{"compound": "amorphous In-Ga oxide (In:Ga = 1:2)", "system": "O atom (bonded to 2 In and 1 Ga; 2.81 Å from the defect) at interstitial H (charge -1; as a hydroxyl; nearest metals Ga at 2.4 Å, Ga at 2.5 Å, Ga at 2.6 Å, Ga at 2.6 Å and In at 2.8 Å)", "method": "DFT (r2SCAN)", "remark": "not checked against measurements; a learned potential made the glass; metals trap two of the electrons, and in HSE06 such forms are almost never as stable as charge +1; includes a lasting rearrangement of the glass; without the cell's charged background, about 0.2 eV higher per unit of positive charge; with the core hole its sign may differ", "initial-state O 1s core-level shift (CLS) from the mean O binding energy in the defect-free film [eV]": -0.31, "O 1s binding energy shift in the initial-state approximation, relative to the same atom without the defect [eV]": -0.55}
{"compound": "amorphous In-Ga-Zn-O (In:Ga:Zn = 2:3:1)", "system": "O atom (bonded to 1 In and 2 Ga; 3.97 Å from the defect) at interstitial H (charge +1; as a hydroxyl; nearest metals Ga at 2.5 Å, Zn at 2.6 Å, Zn at 2.8 Å, In at 2.9 Å and In at 2.9 Å)", "method": "DFT (r2SCAN)", "remark": "not checked against measurements; a learned potential made the glass; without the cell's charged background, about 0.2 eV higher per unit of positive charge; with the core hole its sign may differ", "initial-state O 1s core-level shift (CLS) from the mean O binding energy in the defect-free film [eV]": -0.17, "O 1s binding energy shift in the initial-state approximation, relative to the same atom without the defect [eV]": 0.10}
{"compound": "amorphous In-Zn oxide (In:Zn = 1:3)", "system": "O atom (bonded to 3 Zn; to 4 Zn without the defect; 2.17 Å from the defect) at an O vacancy (charge +2; the missing O was bonded to 4 Zn; nearest metals Zn at 1.9 Å, Zn at 2.1 Å, Zn at 2.4 Å, Zn at 2.9 Å and Zn at 2.9 Å)", "method": "DFT (r2SCAN)", "remark": "not checked against measurements; a learned potential made the glass; without the cell's charged background, about 0.2 eV higher per unit of positive charge; with the core hole its sign may differ", "initial-state O 1s core-level shift (CLS) from the mean O binding energy in the defect-free film [eV]": 0.22, "O 1s binding energy shift in the initial-state approximation, relative to the same atom without the defect [eV]": 0.35}
{"compound": "amorphous indium zinc oxide with an atomic In:Zn ratio of 2:1", "system": "O atom (bonded to 2 In and 2 Zn; to 1 In and 2 Zn without the defect; 2.88 Å from the defect) at interstitial H (charge -1; as H on metal; nearest metals Zn at 1.6 Å, Zn at 2.4 Å, In at 2.7 Å, In at 3.3 Å and In at 3.4 Å)", "method": "DFT (r2SCAN)", "remark": "not checked against measurements; a learned potential made the glass; usually not the lowest form at this charge; without the cell's charged background, about 0.2 eV higher per unit of positive charge; with the core hole its sign may differ", "initial-state O 1s core-level shift (CLS) from the mean O binding energy in the defect-free film [eV]": -0.04, "O 1s binding energy shift in the initial-state approximation, relative to the same atom without the defect [eV]": 0.32}
{"compound": "amorphous gallium zinc oxide with an atomic Ga:Zn ratio of 1:2", "system": "O atom (of a hydroxyl; neighbours Ga at 1.96 Å (which has 6 O), Zn at 2.07 Å (4 O); H at 0.970 Å; 0.97 Å from the defect) at interstitial H (charge -1; as a hydroxyl; nearest metals Ga at 2.4 Å, Ga at 2.6 Å, Zn at 2.6 Å, Zn at 2.8 Å and Zn at 3.0 Å)", "method": "DFT (r2SCAN)", "remark": "not checked against measurements; a learned potential made the glass; metals trap two of the electrons, and in HSE06 such forms are almost never as stable as charge +1; without the cell's charged background, about 0.2 eV higher per unit of positive charge; with the core hole its sign may differ", "initial-state O 1s core-level shift (CLS) from the mean O binding energy in the defect-free film [eV]": 0.53, "O 1s binding energy shift in the initial-state approximation, relative to the same atom without the defect [eV]": 0.69}
{"compound": "amorphous indium gallium oxide with an atomic In:Ga ratio of 2:1", "system": "O atom (of a hydroxyl; neighbours In at 2.21 Å (which has 6 O), In at 2.27 Å (5 O), In at 2.33 Å (5 O); H at 0.973 Å; 0.97 Å from the defect) at interstitial H (charge -1; as a hydroxyl; nearest metals In at 2.6 Å, In at 2.6 Å, In at 2.8 Å, In at 2.9 Å and In at 3.3 Å)", "method": "DFT (r2SCAN)", "remark": "not checked against measurements; a learned potential made the glass; metals trap two of the electrons, and in HSE06 such forms are almost never as stable as charge +1; without the cell's charged background, about 0.2 eV higher per unit of positive charge; with the core hole its sign may differ", "initial-state O 1s core-level shift (CLS) from the mean O binding energy in the defect-free film [eV]": 0.71, "O 1s binding energy shift in the initial-state approximation, relative to the same atom without the defect [eV]": 1.55}
{"compound": "amorphous In-Ga-Zn-O (In:Ga:Zn = 1:1:2)", "system": "O atom (neighbours Ga at 1.87 Å (which has 3 O), Zn at 1.90 Å (4 O), In at 2.06 Å (6 O); 2.95 Å from the defect) at an O vacancy with one H 2.1 Å away (charge -1; as H on metal; the missing O was bonded to 1 Ga and 3 Zn; the metals nearest to the vacant site are Ga at 1.5 Å, Zn at 1.7 Å, Zn at 1.8 Å, Zn at 2.0 Å and Zn at 3.3 Å)", "method": "DFT (r2SCAN)", "remark": "not checked against measurements; a learned potential made the glass; it may ionize in a larger cell; metals trap two of the electrons, and in HSE06 such forms are almost never as stable as charge +1; without the cell's charged background, about 0.2 eV higher per unit of positive charge; with the core hole its sign may differ", "initial-state O 1s core-level shift (CLS) from the mean O binding energy in the defect-free film [eV]": -0.71, "O 1s binding energy shift in the initial-state approximation, relative to the same atom without the defect [eV]": -0.32}
{"compound": "amorphous In-Ga-Zn-O (In:Ga:Zn = 1:4:1)", "system": "O atom (bonded to 2 In and 1 Ga; 3.24 Å from the defect) at an O vacancy with one H 2.0 Å away (charge -1; as H on metal; the missing O was bonded to 1 In and 2 Ga; the metals nearest to the vacant site are Ga at 1.5 Å, In at 1.6 Å, Ga at 2.3 Å, Ga at 3.3 Å and Zn at 3.6 Å)", "method": "DFT (r2SCAN)", "remark": "not checked against measurements; a learned potential made the glass; metals trap two of the electrons, and in HSE06 such forms are almost never as stable as charge +1; without the cell's charged background, about 0.2 eV higher per unit of positive charge; with the core hole its sign may differ", "initial-state O 1s core-level shift (CLS) from the mean O binding energy in the defect-free film [eV]": -0.04, "O 1s binding energy shift in the initial-state approximation, relative to the same atom without the defect [eV]": -0.16}
{"compound": "amorphous InGaZnO4 cooled from the melt at 270 K/ps", "system": "O atom (bonded to 2 In and 1 Ga; 3.42 Å from the defect) at interstitial H (charge +1; as a hydroxyl; nearest metals Zn at 2.6 Å, In at 2.6 Å, In at 2.7 Å, Zn at 2.9 Å and Ga at 3.2 Å)", "method": "DFT (r2SCAN)", "remark": "not checked against measurements; a learned potential made the glass; includes a lasting rearrangement of the glass; without the cell's charged background, about 0.2 eV higher per unit of positive charge; with the core hole its sign may differ", "initial-state O 1s core-level shift (CLS) from the mean O binding energy in the defect-free film [eV]": 0.62, "O 1s binding energy shift in the initial-state approximation, relative to the same atom without the defect [eV]": 0.14}
{"compound": "glassy Ga2O3", "system": "O atom (bonded to 3 Ga; 2.92 Å from the defect) at interstitial H (charge -1; as H on metal; nearest metals Ga at 1.5 Å, Ga at 2.6 Å, Ga at 2.6 Å, Ga at 2.7 Å and Ga at 3.4 Å)", "method": "DFT (r2SCAN)", "remark": "not checked against measurements; a learned potential made the glass; usually not the lowest form at this charge; without the cell's charged background, about 0.2 eV higher per unit of positive charge; with the core hole its sign may differ", "initial-state O 1s core-level shift (CLS) from the mean O binding energy in the defect-free film [eV]": -0.44, "O 1s binding energy shift in the initial-state approximation, relative to the same atom without the defect [eV]": -0.23}
{"compound": "amorphous In-Ga-Zn-O (In:Ga:Zn = 1:3:6)", "system": "O atom (bonded to 2 In and 1 Ga; 3.08 Å from the defect) at an O vacancy holding one H (charge -1; as H on metal; the missing O was bonded to 1 In, 1 Ga and 2 Zn; nearest metals Zn at 1.5 Å, Ga at 1.7 Å, Zn at 2.0 Å, In at 2.6 Å and Ga at 3.5 Å)", "method": "DFT (r2SCAN)", "remark": "not checked against measurements; a learned potential made the glass; metals trap two of the electrons, and in HSE06 such forms are almost never as stable as charge +1; without the cell's charged background, about 0.2 eV higher per unit of positive charge; with the core hole its sign may differ", "initial-state O 1s core-level shift (CLS) from the mean O binding energy in the defect-free film [eV]": -0.28, "O 1s binding energy shift in the initial-state approximation, relative to the same atom without the defect [eV]": -0.03}
{"compound": "glassy In2O3", "system": "O atom (bonded to 3 In; 3.65 Å from the defect) at interstitial H (charge -1; as a hydroxyl; nearest metals In at 2.3 Å, In at 2.7 Å, In at 2.7 Å, In at 2.8 Å and In at 3.1 Å)", "method": "DFT (r2SCAN)", "remark": "not checked against measurements; a learned potential made the glass; it may ionize in a larger cell; metals trap two of the electrons, and in HSE06 such forms are almost never as stable as charge +1; includes a lasting rearrangement of the glass; without the cell's charged background, about 0.2 eV higher per unit of positive charge; with the core hole its sign may differ", "initial-state O 1s core-level shift (CLS) from the mean O binding energy in the defect-free film [eV]": -0.15, "O 1s binding energy shift in the initial-state approximation, relative to the same atom without the defect [eV]": 0.08}
{"compound": "amorphous indium zinc oxide with an atomic In:Zn ratio of 1:1", "system": "O atom (bonded to 4 In; 1.92 Å from the defect) at an O vacancy (charge +2; the missing O was bonded to 3 In and 1 Zn; nearest metals In at 2.0 Å, Zn at 2.2 Å, In at 2.4 Å, In at 2.5 Å and In at 3.5 Å)", "method": "DFT (r2SCAN)", "remark": "not checked against measurements; a learned potential made the glass; without the cell's charged background, about 0.2 eV higher per unit of positive charge; with the core hole its sign may differ", "initial-state O 1s core-level shift (CLS) from the mean O binding energy in the defect-free film [eV]": 0.73, "O 1s binding energy shift in the initial-state approximation, relative to the same atom without the defect [eV]": 0.00}
{"compound": "amorphous In-Ga-Zn oxide (In:Ga:Zn = 3:1:2)", "system": "O atom (bonded to 3 In and 1 Zn; to 4 In without the defect; 3.74 Å from the defect) at interstitial H (charge -1; as H on metal; nearest metals Zn at 1.6 Å, Zn at 1.8 Å, Zn at 3.0 Å, Zn at 3.6 Å and Ga at 3.7 Å)", "method": "DFT (r2SCAN)", "remark": "not checked against measurements; a learned potential made the glass; usually not the lowest form at this charge; includes a lasting rearrangement of the glass; without the cell's charged background, about 0.2 eV higher per unit of positive charge; with the core hole its sign may differ", "initial-state O 1s core-level shift (CLS) from the mean O binding energy in the defect-free film [eV]": -0.10, "O 1s binding energy shift in the initial-state approximation, relative to the same atom without the defect [eV]": -0.01}
{"compound": "amorphous In-Ga-Zn-O (In:Ga:Zn = 1:2:1)", "system": "O atom (bonded to 2 In, 1 Ga and 1 Zn; to 2 In and 1 Ga without the defect; 3.25 Å from the defect) at interstitial H (charge +1; as a hydroxyl; nearest metals Ga at 2.5 Å, Zn at 2.5 Å, Zn at 2.6 Å, In at 2.8 Å and Ga at 3.0 Å)", "method": "DFT (r2SCAN)", "remark": "not checked against measurements; a learned potential made the glass; without the cell's charged background, about 0.2 eV higher per unit of positive charge; with the core hole its sign may differ", "initial-state O 1s core-level shift (CLS) from the mean O binding energy in the defect-free film [eV]": 1.09, "O 1s binding energy shift in the initial-state approximation, relative to the same atom without the defect [eV]": 0.60}
{"compound": "amorphous indium zinc oxide with an atomic In:Zn ratio of 1:5", "system": "O atom (bonded to 1 In and 2 Zn; 3.16 Å from the defect) at an O vacancy holding one H (charge -1; as H on metal; the missing O was bonded to 2 In and 2 Zn; nearest metals Zn at 1.8 Å, Zn at 2.0 Å, In at 2.3 Å, In at 2.7 Å and Zn at 3.4 Å)", "method": "DFT (r2SCAN)", "remark": "not checked against measurements; a learned potential made the glass; it may ionize in a larger cell; metals trap two of the electrons, and in HSE06 such forms are almost never as stable as charge +1; without the cell's charged background, about 0.2 eV higher per unit of positive charge; with the core hole its sign may differ", "initial-state O 1s core-level shift (CLS) from the mean O binding energy in the defect-free film [eV]": -0.48, "O 1s binding energy shift in the initial-state approximation, relative to the same atom without the defect [eV]": -0.07}
{"compound": "amorphous indium gallium oxide with an atomic In:Ga ratio of 3:1", "system": "O atom (bonded to 2 In and 1 Ga; 3.00 Å from the defect) at an O vacancy (charge 0; the missing O was bonded to 2 In and 1 Ga; nearest metals In at 1.6 Å, Ga at 1.6 Å, In at 2.3 Å, In at 3.2 Å and Ga at 3.5 Å)", "method": "DFT (r2SCAN)", "remark": "not checked against measurements; a learned potential made the glass; with the core hole its sign may differ", "initial-state O 1s core-level shift (CLS) from the mean O binding energy in the defect-free film [eV]": -0.05, "O 1s binding energy shift in the initial-state approximation, relative to the same atom without the defect [eV]": 0.02}
{"compound": "amorphous In-Ga-Zn-O (In:Ga:Zn = 3:1:1)", "system": "O atom (bonded to 3 In; to 3 In and 1 Ga without the defect; 2.58 Å from the defect) at an O vacancy (charge +2; the missing O was bonded to 4 In; nearest metals In at 2.2 Å, In at 2.6 Å, In at 2.7 Å, In at 3.1 Å and In at 3.6 Å)", "method": "DFT (r2SCAN)", "remark": "not checked against measurements; a learned potential made the glass; without the cell's charged background, about 0.2 eV higher per unit of positive charge; with the core hole its sign may differ", "initial-state O 1s core-level shift (CLS) from the mean O binding energy in the defect-free film [eV]": -0.56, "O 1s binding energy shift in the initial-state approximation, relative to the same atom without the defect [eV]": -0.62}
{"compound": "amorphous indium zinc oxide with an atomic In:Zn ratio of 1:2", "system": "O atom (bonded to 1 In and 2 Zn; to 1 In and 3 Zn without the defect; 2.98 Å from the defect) at interstitial H (charge -1; as a hydroxyl; nearest metals Zn at 2.5 Å, Zn at 2.7 Å, In at 2.8 Å, Zn at 2.8 Å and In at 3.1 Å)", "method": "DFT (r2SCAN)", "remark": "not checked against measurements; a learned potential made the glass; it may ionize in a larger cell; metals trap two of the electrons, and in HSE06 such forms are almost never as stable as charge +1; includes a lasting rearrangement of the glass; without the cell's charged background, about 0.2 eV higher per unit of positive charge; with the core hole its sign may differ", "initial-state O 1s core-level shift (CLS) from the mean O binding energy in the defect-free film [eV]": -0.53, "O 1s binding energy shift in the initial-state approximation, relative to the same atom without the defect [eV]": -0.50}
{"compound": "amorphous In-Ga-Zn oxide (In:Ga:Zn = 1:3:2)", "system": "O atom (bonded to 1 In and 2 Ga; 3.99 Å from the defect) at an O vacancy holding two H (charge +2; as one H on metal and a hydroxyl; the missing O was bonded to 2 Ga and 2 Zn; nearest metals Zn at 1.5 Å, Ga at 1.9 Å, Zn at 2.2 Å, Ga at 2.3 Å and Ga at 3.3 Å)", "method": "DFT (r2SCAN)", "remark": "not checked against measurements; a learned potential made the glass; without the cell's charged background, about 0.2 eV higher per unit of positive charge; with the core hole its sign may differ", "initial-state O 1s core-level shift (CLS) from the mean O binding energy in the defect-free film [eV]": 0.51, "O 1s binding energy shift in the initial-state approximation, relative to the same atom without the defect [eV]": 0.00}
{"compound": "amorphous gallium zinc oxide with an atomic Ga:Zn ratio of 2:1", "system": "O atom (bonded to 3 Ga and 1 Zn; 2.90 Å from the defect) at an O vacancy holding two H (charge +2; as one H on metal and a hydroxyl; the missing O was bonded to 2 Ga and 1 Zn; nearest metals Ga at 1.7 Å, Zn at 2.0 Å, Ga at 2.5 Å, Zn at 2.9 Å and Ga at 3.1 Å)", "method": "DFT (r2SCAN)", "remark": "not checked against measurements; a learned potential made the glass; includes a lasting rearrangement of the glass; without the cell's charged background, about 0.2 eV higher per unit of positive charge; with the core hole its sign may differ", "initial-state O 1s core-level shift (CLS) from the mean O binding energy in the defect-free film [eV]": 0.08, "O 1s binding energy shift in the initial-state approximation, relative to the same atom without the defect [eV]": -0.17}
{"compound": "amorphous gallium zinc oxide with an atomic Ga:Zn ratio of 1:1", "system": "O atom (bonded to 3 Ga; 3.98 Å from the defect) at interstitial H (charge -1; as H on metal; nearest metals Zn at 1.6 Å, Zn at 1.7 Å, Ga at 3.2 Å, Ga at 3.2 Å and Ga at 3.5 Å)", "method": "DFT (r2SCAN)", "remark": "not checked against measurements; a learned potential made the glass; usually not the lowest form at this charge; includes a lasting rearrangement of the glass; without the cell's charged background, about 0.2 eV higher per unit of positive charge; with the core hole its sign may differ", "initial-state O 1s core-level shift (CLS) from the mean O binding energy in the defect-free film [eV]": 0.46, "O 1s binding energy shift in the initial-state approximation, relative to the same atom without the defect [eV]": 0.08}
{"compound": "amorphous gallium zinc oxide with an atomic Ga:Zn ratio of 1:5", "system": "O atom (bonded to 3 Ga; 2.80 Å from the defect) at an O vacancy holding two H (charge +2; as one H on metal and a hydroxyl; the missing O was bonded to 2 Ga and 1 Zn; nearest metals Ga at 1.7 Å, Zn at 2.0 Å, Ga at 2.9 Å, Zn at 3.0 Å and Ga at 3.3 Å)", "method": "DFT (r2SCAN)", "remark": "not checked against measurements; a learned potential made the glass; without the cell's charged background, about 0.2 eV higher per unit of positive charge; with the core hole its sign may differ", "initial-state O 1s core-level shift (CLS) from the mean O binding energy in the defect-free film [eV]": 0.93, "O 1s binding energy shift in the initial-state approximation, relative to the same atom without the defect [eV]": 0.60}
{"compound": "amorphous In-Ga-Zn-O (In:Ga:Zn = 5:1:3)", "system": "O atom (bonded to 4 In; 3.03 Å from the defect) at interstitial H (charge +1; as a hydroxyl; nearest metals Ga at 2.3 Å, In at 2.5 Å, Ga at 2.8 Å, In at 2.9 Å and Zn at 3.0 Å)", "method": "DFT (r2SCAN)", "remark": "not checked against measurements; a learned potential made the glass; includes a lasting rearrangement of the glass; without the cell's charged background, about 0.2 eV higher per unit of positive charge; with the core hole its sign may differ", "initial-state O 1s core-level shift (CLS) from the mean O binding energy in the defect-free film [eV]": -0.17, "O 1s binding energy shift in the initial-state approximation, relative to the same atom without the defect [eV]": 0.22}